Computed values

HfF₄(100) + 1 HfF₄ unit, reaction Hf(OCH3)3* + F* + CH3OH(g) → Hf(OCH3)4* + HF(g) at the added Hf atom (originally bonded to 6 F), lateral cell area of 1.52 nm² / r2SCAN+rVV10 (remark: not checked against measurements) / ΔE of ligand uptake: 0.39 eV
F-covered monoclinic HfO₂(1̄11), 18.3 F atoms/nm², reaction Hf(CH3COO)* + F* + CH3COOH(g) → Hf(CH3COO)2* + HF(g) at a top Hf atom (originally bonded to 6 F; already out on the surface, 6.3 Å from its lattice site), restructured surface, 1.31 nm² supercell / RPBE//r2SCAN+rVV10 (remark: not checked against measurements; the surface has many rebuilt forms, and lower ones may exist; the surface is metastable, as it has a lower form) / ΔE of ligand uptake: 1.02 eV
α-AlF₃(011̄2) at the hexacoordinated surface site, reaction Al(CF3COO)2* + F* + CF3COOH(g) → Al(CF3COO)3* + HF(g) at a top Al atom (originally bonded to 6 F), lateral cell area of 1.92 nm² / rev-vdW-DF2//r2SCAN+rVV10 (remark: not checked against measurements; a state may be metastable) / ΔE of ligand uptake: 0.97 eV